According to PBEsol, Rb₂CsAsF₆ [R3] (in the unit cell of CsRb₂SbF₆) has a lowest optical-branch frequency at the BZ center (negative for an imaginary mode) of 53.29 cm⁻¹. According to PBEsol, Zn₆ZrSc [P6̄m2] has a C33 of 203.4 GPa, a C44 of 48.46 GPa and a νH of 0.372. According to r2SCAN, Au4Li [I4/mmm] has a formation energy per atom of -0.2 eV atom⁻¹. According to SOGGA, Ba₄Si₃O₁₀ [I4/mmm] (remark: doubtful) has a hole effective mass (harmonic mean over directions) of 1.344 m₀. At the LAK level, Al2AuZn3 [R-3m] (remark: doubtful: it includes the strain energy of another functional's geometry) shows a formation energy per atom of 0.1 eV atom⁻¹. At the r2SCAN+SOC level, GaBaCsCl₆ [P312] shows an electron effective mass of 0.87 m₀. According to vdW-DF3-opt2, RhSc₃Y₃Si₂ [P6̄2m] has a formation energy per atom of -0.7 eV atom⁻¹. At the PBEsol level, Pb₂Ga₂KCs [P4mm] (remark: doubtful) shows an electronic DOS in a window of about ±0.2 eV centered on the Fermi energy of 0.345 states/eV per atom. At the EAM (force field) level, Au₅AgPt₂ [I4/mmm] (-3% [110] uniaxial strain) shows an energy relative to the unstrained structure of 2.647 meV/atom and a longitudinal stress in uniaxial tension (+) or compression (−) of -1.695 GPa. According to PBEsol, LiICl2 [P63/mmc] has a formation energy per atom of -1.1 eV atom⁻¹. At the PBEsol level, Au2CuAl [Cmmm] (remark: doubtful: it relaxed to a cell whose proportions differ from the given one's by over 8%) shows a B0 of 158 GPa. According to PET-OMAD-S (machine-learned potential), Sc₂C [Fd3̄m] has a formation energy per atom of -0.5 eV atom⁻¹. According to PBEsol, Al2PSb [Pmc21] (-0.5% biaxial strain in the (001) plane) has a mean atomic volume of 24 Å3/atom. At the PBEsol level, SnTi [P6₃/mmc] (in the unit cell of TiGe) shows an electronic DOS in a window of about ±0.2 eV centered on the Fermi energy of 0.745 states/eV per atom and an average band velocity magnitude at EF of 2.749 10⁵ m/s. At the DD-r2SCANH level, Ga3AlPAs3 [Pmm2] (-1.5% uniaxial strain along [010]) shows a computed lowest direct bandgap of 1.952 eV. At the HSE06 level, Sn₂MgSe₂Te [P3m1] (remark: doubtful: it includes the strain energy of another functional's geometry) shows a formation energy per atom of -0.6 eV atom⁻¹. According to PBEsol, trigonal ZrLi₂F₆ has a lowest optical-branch frequency at the BZ center (negative for an imaginary mode) of 161.0 cm⁻¹, a lattice thermal conductivity at room temperature, averaged over x, y and z of 3.174 W/m·K, a κL perpendicular to c at room temperature of 2.880 W/m·K, a lattice thermal conductivity parallel to c (300 K) of 3.762 W/m·K and a directionally averaged lattice thermal conductivity at room temperature without isotope scattering of 3.184 W/m·K. According to HSE06+D3(BJ), ZrTe₂S [P2₁/m] has a mean atomic volume of 24 Å3/atom. According to HSE06, Al₂ZnSeS₃ [Cm] (remark: doubtful: it includes the strain energy of another functional's geometry) has an alloy formation enthalpy from the P4̄2m parent compounds ZnAl₂Se₄ and ZnAl₂S₄ of 4.664 meV/atom. At the r2SCAN level, Ga₂Cu₂ScY [P3̄m1] (under 6 GPa) shows an electronic DOS in a window of about ±0.2 eV centered on the Fermi energy of 0.376 states/eV per atom. At the LDA level, TiSi [P4/mmm] shows a mean atomic volume of 14 Å3/atom. According to BLYP, Ga₃Pd₂Ca [P6/mmm] has a mean atomic volume of 19 Å3/atom. At the r2SCAN level, PtCo2NiGe2 [Pmm2] (remark: doubtful) shows a highest Γ-point phonon frequency of the simulation cell of 309.1 cm⁻¹ and an alloy formation enthalpy from the P4mm parent compounds PtNi₃Ge₂ and PtCo₃Ge₂ of 9.180 meV/atom. At the PBEsol level, W₂InNaO₈ [P3̄m1] shows a formation energy per atom of -2.0 eV atom⁻¹.